DFT results

Crystal  Space group  System  Theory  Visible light transmittance [%]  Solar transmittance [%]  Selectivity ratio T_lum/T_sol
cubic KMoO3  Pm-3m  thickness: 50  FDTD  72.2  44.8  1.61